First-principles data

1. C solute at the (112̄1)[11̄00] symmetrical tilt grain boundary in hcp Ru, one solute atom per 0.84 nm²: DFT (r2SCAN) (remark: this method missed its lab check) segregation energy from an interstitial site in bulk Ru (negative if bound) (most stable site) -0.34 eV